Computed values

- an O vacancy with added H near the interface of amorphous Al2O3 on amorphous SiO2, 1.2 Å into the amorphous Al2O3 from interface 2: r2SCAN (remark: one site in one model; a metastable level in HSE06; the passivant doesn't stay bonded at the defect; includes a wider rearrangement of the stack; the same calculation in HSE06 missed its lab check) +2/+1 trap level above the valence band edge of amorphous Al2O3 0.64 eV